Cu(001) on Si2N2O(010) (sinoite structure) was studied in r2SCAN+rVV10 (remark: this method failed its lab check), where its work of separation equals 1.84 J/m², its work of adhesion (at most twice the metal's surface energy) equals 1.84 J/m² and its contact angle equals 95 degrees.

Within r2SCAN+rVV10, the ZnF2(100)/ZrS3(001) interface is found to have a work of separation of 0.22 J/m², a shortest distance across of 3.07 Å and an interface dipole of 0.30 eV.

Within r2SCAN+rVV10, the YSF(0001)/hexagonal MoTe2(0001) interface is found to have a work of separation of 0.26 J/m², a shortest distance across of 3.25 Å and an interface dipole of 0.71 eV.

the Sr2NI(10-14)/TiNiSn(110) interface was studied in r2SCAN+rVV10, where its work of separation equals 1.33 J/m², its shortest distance across equals 1.88 Å and its interface dipole equals -2.29 eV.

Within r2SCAN+rVV10, the AgLaOS(001)/YN(100) interface is found to have a work of separation of 1.68 J/m², a shortest distance across of 2.18 Å and an interface dipole of 1.05 eV.

the KTbS2(0001)/CaF2(111) interface was studied in r2SCAN+rVV10, where its work of separation equals 0.24 J/m², its shortest distance across equals 2.87 Å and its interface dipole equals -0.46 eV.

Within r2SCAN+rVV10, the NiS(11-20)/Ni3P(110) interface is found to have a work of separation of 1.94 J/m², a shortest distance across of 2.11 Å and a contact potential of 0.73 eV.

Within r2SCAN+rVV10, the In(101)/NiPS3(001) interface (remark: this method failed a lab check: work of separation) is found to have a work of separation of 0.40 J/m².